Simulation summary

Y<sub>10</sub>Ga<sub>3</sub>Si<sub>3</sub> (P-62m, hexagonal) by r²SCAN → Si 3p electron count per atom (filled states) 3.2, Si 3p-band center vs. E<sub>F</sub> (occupied states) -2.02 eV
ordered La<sub>3</sub>BiTe<sub>1.5</sub>Se<sub>0.5</sub> (C2/m, monoclinic) by r²SCAN+rVV10 → average Bader volume of La 24.8 Å^3, average Bader volume of Bi 44.9 Å^3, average Bader volume of Te 43.4 Å^3, average Bader volume of Se 35.0 Å^3
NiGaSn (F-43m, cubic) by r²SCAN → average QTAIM charge of Ni -0.62 e, average QTAIM charge of Ga 0.26 e, average QTAIM charge of Sn 0.36 e
Tl<sub>2</sub>ReBr<sub>6</sub> (Fm-3m, cubic) by r²SCAN+rVV10 shifted to the HSE06 gap → direct absorption coefficient at 589 nm 0.00 per μm, limiting efficiency of a 0.5-micrometre-thick solar cell based on the direct absorption spectrum 4.7 %
RbTlHg<sub>2</sub>F<sub>8</sub> (P2/m, monoclinic) by r²SCAN → electron DOS mass m<sub>de</sub> 0.70 mₑ, CB effective density of states at room temperature 1.5e+19 per cm³, energy of the next conduction band above the lowest one 2.27 eV, hole effective mass 4.9 mₑ, m*<sub>DOS</sub>,h 5.4 mₑ, effective DOS N<sub>v</sub> (T = 300 K) 3.2e+20 per cm³
LaMgAgAl (F-43m, cubic) by r²SCAN → average QTAIM charge of La 1.18 e, average QTAIM charge of Mg 1.45 e, average QTAIM charge of Ag -1.26 e, average QTAIM charge of Al -1.37 e
Zr6RuAs2 (P-62m) by r²SCAN → average Bader volume of Zr 17.1 Å^3, average Bader volume of Ru 25.6 Å^3, average Bader volume of As 25.4 Å^3
W<sub>3</sub>Al (Cmcm, orthorhombic) by r²SCAN → 450 nm reflectance 53 %, 550 nm reflectance 54 %, 633 nm reflectance 57 %, 650 nm reflectance 57 %